Computed values

We ran DFT-PBEsol on PbNiF<sub>6</sub> in R-3, No. 148 and found that its net spin moment is 0.25 μB per atom. We ran SCAN on HfTlCsF<sub>6</sub> in P312, No. 149 and found that its formation enthalpy is -3.42 eV atom⁻¹.